Calculated properties

We ran DFT (PBEsol) on CuMg3Zn2 [Amm2] and found that its wavenumber of the lowest-lying optical phonon at the Brillouin zone centre (negative if imaginary) is 68.47 1/cm.
When hexagonal-diamond Ge [P63/mmc] is calculated with DFT-LDA, the wavenumber of the lowest-lying optical phonon at the Brillouin zone centre (negative if imaginary) is 47.55 1/cm.
We ran rVV10 on Bi1 Br1 S1 [P21/m, no. 11] ((100) in-plane biaxial strain of -1.6%) and found that its wavenumber of the lowest-lying optical phonon at the Brillouin zone centre (negative if imaginary) is 39.08 1/cm.
We ran PET-MAD-S 1.6 (machine-learned potential) on Pb3HgTe4 [Cmmm] and found that its wavenumber of the lowest-lying optical phonon at the Brillouin zone centre (negative if imaginary) is 17.54 1/cm.
We ran MACE-MPA-0 (machine-learned potential) on Au1 In2 Nb1 [P4/mmm, no. 123] and found that its wavenumber of the lowest-lying optical phonon at the Brillouin zone centre (negative if imaginary) is 69.47 1/cm.
When ordered InP0.125As0.375Sb0.5 [R3m, no. 160] is calculated with PET-MAD-S 1.6 (machine-learned potential) (remark: metallic, and in good metals electrons carry most of the heat; the lattice part leaves out scattering by electrons, so may be too high), the wavenumber of the lowest-lying optical phonon at the Brillouin zone centre (negative if imaginary) is 20.17 1/cm, the isotropic average of the lattice thermal conductivity tensor at room temperature is 8.680 W/m·K, the lattice thermal conductivity κ⊥ (normal to c) at room temperature is 9.263 W/m·K, the c-axis lattice thermal conductivity at room temperature is 7.514 W/m·K and the mean κ_lat of the monoisotopic crystal at room temperature is 8.704 W/m·K.
We ran PET-MAD-S 1.6+D3(BJ) (machine-learned potential) on P4Se4Br3Cl [Cm] and found that its wavenumber of the lowest-lying optical phonon at the Brillouin zone centre (negative if imaginary) is -45.13 1/cm.
We ran PET-OMat-S (machine-learned potential) on ordered CdS0.25Se0.5Te0.25 [R3m, no. 160] and found that its wavenumber of the lowest-lying optical phonon at the Brillouin zone centre (negative if imaginary) is 26.08 1/cm.